Ba<sub>3</sub>HfZr<sub>2</sub>P<sub>6</sub> in #12 | vdW-DF3-opt1 | average DOS within approximately ±0.4 eV of the Fermi level 0.227 states/eV per atom | excess enthalpy over a mechanical mixture of R-3m BaZrP<sub>2</sub> and R-3m BaHfP<sub>2</sub> 0.436 meV atom⁻¹
Ba2IrAgN in P4/mmm, C substituting for N, 1 in 6 | r²SCAN | average DOS within approximately ±0.4 eV of the Fermi level 0.379 states/eV per atom
BaMgAg<sub>2</sub>In<sub>2</sub> in #164, Pb<sub>In</sub>, doped with 12.5% lead | HSE | average DOS within approximately ±0.4 eV of the Fermi level 0.431 states/eV per atom
HfRh<sub>2</sub>Ag in #123 | r2SCAN+SOC | average DOS within approximately ±0.4 eV of the Fermi level 0.804 states/eV per atom
Cu<sub>3</sub>SbSe<sub>4</sub> in #121, Zr<sub>Sb</sub>, 1 of 4 replaced | HSEsol | average DOS within approximately ±0.4 eV of the Fermi level 0.264 states/eV per atom
Sc<sub>4</sub>P<sub>3</sub>Te in #194, Ta<sub>Sc</sub> (3-fold site), doped with 12.5% tantalum | WC | average DOS within approximately ±0.4 eV of the Fermi level 0.339 states/eV per atom
Nb8As3P5 in Cmm2, neutral As-on-P antisite (site 2 of 3), 32-atom cell | HSE12s | average DOS within approximately ±0.4 eV of the Fermi level 0.169 states/eV per atom
CaCuSn in #62, V<sub>Sn</sub><sup>0</sup>, 24-atom supercell | GGA-PBEsol | average DOS within approximately ±0.4 eV of the Fermi level 0.444 states/eV per atom
antiperovskite Ti<sub>3</sub>TlC | GGA-PBEsol | average DOS within approximately ±0.4 eV of the Fermi level 0.764 states/eV per atom | VRH shear modulus G 91.86 GPa | isotropic Young's modulus in the Voigt–Reuss–Hill (VRH) scheme 231.4 GPa | c<sub>11</sub> 309.7 GPa | c<sub>12</sub> 85.53 GPa | c<sub>44</sub> 80.40 GPa
Au<sub>12</sub>Ge in #204, Cu<sub>Au</sub>, 1 of 24 replaced | r2SCAN+rVV10+SOC | average DOS within approximately ±0.4 eV of the Fermi level 0.350 states/eV per atom
TiNb<sub>2</sub>As in #1, V<sub>Ti</sub><sup>0</sup>, 32-atom supercell | HSE | average DOS within approximately ±0.4 eV of the Fermi level 0.578 states/eV per atom
Ti2GaN in P63/mmc, Zn substituting for Ga, 1 in 8 | N12 | average DOS within approximately ±0.4 eV of the Fermi level 0.448 states/eV per atom
Y<sub>2</sub>PtSi in #38 | r²SCAN | average DOS within approximately ±0.4 eV of the Fermi level 0.580 states/eV per atom
WMoSi<sub>3</sub>C<sub>5</sub> in #160, B<sub>C</sub> (next to 1 Mo and 3 Si), 1 of 20 replaced | GGA-PBEsol (remark: doubtful: the average over energy may be far from the value at the Fermi level itself, and can even change the other way) | average DOS within approximately ±0.4 eV of the Fermi level 0.348 states/eV per atom
NbSi4C5 in R3m, neutral Si-on-Nb antisite, 40-atom cell | r²SCAN | average DOS within approximately ±0.4 eV of the Fermi level 0.149 states/eV per atom
FeSn2 in Fmmm, As substituting for Fe, 1 in 12 | HSE | average DOS within approximately ±0.4 eV of the Fermi level 0.387 states/eV per atom | spin polarization around the Fermi energy 1.25 % | cell spin magnetic moment 2.55 μ_B | maximum atom-resolved spin moment 3.174 μ_B
TaSnPt<sub>2</sub>Se<sub>8</sub> in #6, Ta<sub>i</sub><sup>0</sup>, 24-atom supercell | HSE06+D3(BJ) | average DOS within approximately ±0.4 eV of the Fermi level 0.210 states/eV per atom
ScNi<sub>2</sub>P<sub>2</sub> in #164, Ta<sub>Sc</sub>, 1 of 6 replaced | HSE | average DOS within approximately ±0.4 eV of the Fermi level 0.501 states/eV per atom
TaNb<sub>2</sub>Mo<sub>5</sub> in #139, V<sub>Mo</sub><sup>0</sup> (next to 2 Mo, 4 Nb and 2 Ta), 32-atom supercell | vdW-DF2 | average DOS within approximately ±0.4 eV of the Fermi level 0.711 states/eV per atom
Co2In2SnSb in Cm | HSE | average DOS within approximately ±0.4 eV of the Fermi level 0.474 states/eV per atom
NbMoS<sub>2</sub>Se<sub>2</sub> in #6 | HSE | average DOS within approximately ±0.4 eV of the Fermi level 0.261 states/eV per atom
LaIrAl<sub>6</sub> in #123, Ba<sub>La</sub>, 1 of 4 replaced | GGA-PBEsol | average DOS within approximately ±0.4 eV of the Fermi level 0.337 states/eV per atom
Pd<sub>6</sub>Sn<sub>2</sub>P in #157, C<sub>i</sub><sup>0</sup>, 27-atom supercell | r²SCAN | average DOS within approximately ±0.4 eV of the Fermi level 0.335 states/eV per atom
Y<sub>2</sub>CuSe in #166, Hf<sub>Y</sub>, 1 of 14 replaced | HSE12 | average DOS within approximately ±0.4 eV of the Fermi level 0.480 states/eV per atom
Nb<sub>2</sub>Mo<sub>2</sub>O<sub>9</sub>N in #1, intermediate pair configuration | HSE | average DOS within approximately ±0.4 eV of the Fermi level 0.135 states/eV per atom
VPt<sub>12</sub>Zn<sub>3</sub> in #123 | r²SCAN | average DOS within approximately ±0.4 eV of the Fermi level 0.726 states/eV per atom
SrPt<sub>2</sub>Si in #180 | r2SCAN+SOC | average DOS within approximately ±0.4 eV of the Fermi level 0.358 states/eV per atom
CrGaAl<sub>2</sub> in #139 | r2SCAN+rVV10 | average DOS within approximately ±0.4 eV of the Fermi level 0.267 states/eV per atom | maximum atom-resolved spin moment 2.795 μ_B
Co<sub>2</sub>FeAl in #225, Ge<sub>Co</sub>, 1 of 16 replaced | MS-PBEl | average DOS within approximately ±0.4 eV of the Fermi level 0.277 states/eV per atom | spin polarization around the Fermi energy 34.57 % | cell spin magnetic moment 41 μ_B | maximum atom-resolved spin moment 2.871 μ_B
UNiB<sub>4</sub> in #139 | LDA | average DOS within approximately ±0.4 eV of the Fermi level 0.990 states/eV per atom | spin polarization around the Fermi energy 20.42 % | maximum atom-resolved spin moment 0.658 μ_B
CuTiGe in #186 | GGA-PBEsol | average DOS within approximately ±0.4 eV of the Fermi level 0.504 states/eV per atom
TiTaSn<sub>4</sub> in #140 | GGA-PBEsol | average DOS within approximately ±0.4 eV of the Fermi level 0.669 states/eV per atom